Calculated properties

At the rev-vdW-DF2 level, RuO4* → RuO3* + O* on Ru/Si-terminated CsCl-type RuSi(110) with 4.1 I/nm² preadsorbed (A = 0.97 nm²) (remark: the surface itself rearranges; the layer rearranges into a higher form than its reference, and a lower one may exist; an earlier saddle may be higher) shows a Ru-O distance in the transition state (breaking bond) of 2.87 Å, a magnitude of the transition state's imaginary frequency (rigid slab) of 111 cm-1, a net Bader charge on the adsorbate in the transition state of -3.69 e and a zero-point correction to the forward barrier of -0.01 eV.